Computed values

Lu$_{2}$Ni$_{4}$InSi$_{3}$ (P-4m2, no. 115) by DFT-HSE06 => density of states within about 0.2 eV of the Fermi level 0.355 states/eV per atom